Computed values

## initially bare W(110), after adsorbing 3.5 O per nm², reaction H2O(g) → O(surface) + H2(g), 0.85 nm² cell
rev-vdW-DF2//r2SCAN+rVV10 results
remark: r2SCAN+rVV10 missed its lab check
average reaction energy from zero to this coverage: -1.97 eV

## gaseous NF, name: nitrogen monofluoride
r2SCAN-D4//ωB97X-D3(BJ) results
remark: not checked against measurements
ionisation energy (vertical): 12.84 eV
adiabatic ionisation energy: 12.46 eV
EA (adiabatic): 0.09 eV
anion vertical detachment energy: 0.42 eV

## Te-doped polar orthorhombic HfO2 (Pca2₁) with Te on 12.5% of cation sites, unstressed, one Hf28Te4O64 SQS, uniform polarization inversion, polar → tetragonal → reversed polar
r2SCAN+rVV10 results
remark: not checked against measurements; the tetragonal structure is distorted
activation barrier for ferroelectric switching: 116.6 meV per formula unit
reaction energy of polarization switching, E_final − E_initial, without dopant rearrangement: 1.1 meV per formula unit
half of the polarisation reversal 2P_s along the c-axis: 43.6 μC/cm2

## interstitial H in amorphous In-Zn oxide (In:Zn = 5:1), charge +1, as a hydroxyl whose O is bonded to Zn at 2.06 Å, In at 2.23 Å, In at 2.28 Å, with the next O 1.85 Å from H
r2SCAN results
remark: a learned potential made the glass; this method's wavenumbers just missed their lab check
harmonic vibrational frequency of the O-H stretch: 3432 cm^-1
length of the O–H bond: 0.982 Å
Bader charge on H: 0.60 e

## gas-phase reaction between Al(CH3)2Cl and atomic H yielding Al(CH3)2 and HCl by abstraction
PBE0-D3(BJ)//ωB97X-D3(BJ) results
298 K reaction enthalpy: 80.1 kJ/mol

## CH3CH(ads) → CH3C(ads) + H(ads) on NiSi(111) with mixed Ni/Si termination
harmonic transition-state theory on RPBE//rev-vdW-DF2 results
log10 of the rate constant of the forward reaction in s⁻¹ at 200 °C: 2.8
log10 of the rate constant of the forward reaction in s⁻¹ at 300 °C: 4.7
log10 of the rate constant of the forward reaction in s⁻¹ at 400 °C: 6.0
log10 of the reverse rate constant in s⁻¹ at 300 °C, per site at unit coverages: 4.2

## Pca2_1 HfO2 (010) slab in vacuum (6 cation layers), polar axis along c, 1 O per surface replaced by 2 F each, per 26 Å² cell
one-shot HSE06 on r2SCAN+rVV10 orbitals and geometries results
remark: not checked against measurements; the k-mesh can miss a band edge
E_ea relative to the bulk conduction-band edge (mean of both sides): 3.57 eV

## amorphous multicomponent oxide with In, Ga and Zn cations in a mole ratio of 3:1:2, O atom (bonded to 3 In and 1 Zn; 2.93 Å from the defect) at an O vacancy holding one H (charge -1; as H on metal; the missing O was bonded to 2 In and 2 Zn; nearest metals In at 1.3 Å, In at 1.7 Å, In at 2.8 Å, Zn at 3.8 Å and Ga at 3.8 Å)
HSE06 on r2SCAN geometries results
remark: such values missed their lab check; a learned potential made the glass; metals trap two of the electrons, and in HSE06 such forms are almost never as stable as charge +1
C_Q(¹⁷O): 1.00 MHz

## reaction cyclo[C(CF3)CHC(CF3)OSiO]* → SiOC(CF3)(CHC(CF3)(O))* on Rh(211)
rev-vdW-DF2 results
remark: this method missed its lab check
activation barrier relative to the adsorbed reactant: 0.49 eV

## β-silicon nitride, C_Si-Al_Si associate, charge -1, atom: C with 4 N at 1.45 to 1.58 Å, part of the defect
HSE06 ΔSCF on r2SCAN geometries results
remark: such values missed their lab check
C 1s binding energy minus that of carbon substituting for silicon in charge state 0: -0.66 eV

## splitting of a free IrH(CO)2 molecule into neutral Ir(CO)2 and H fragments
CCSD(T)//ωB97X-D3(BJ) results
remark: not checked against measurements; includes a large, rough spin-orbit shift
bond dissociation energy D_0: 2.84 eV

## amorphous multicomponent oxide with In, Ga and Zn cations in a mole ratio of 2:2:1, O atom (bonded to 2 In and 1 Ga; 3.27 Å from the defect) at interstitial H (charge +1; as a hydroxyl; nearest metals Zn at 2.5 Å, Zn at 2.6 Å, Ga at 2.7 Å, In at 2.7 Å and In at 2.9 Å)
r2SCAN results
remark: not checked against measurements; a learned potential made the glass; without the cell's charged background, about 0.2 eV higher per unit of positive charge; with the core hole its sign may differ
initial-state ΔBE(O 1s) vs. the O mean in the defect-free film: 0.00 eV
ΔE_B(O 1s, initial state) with respect to the same site in the defect-free cell: 0.04 eV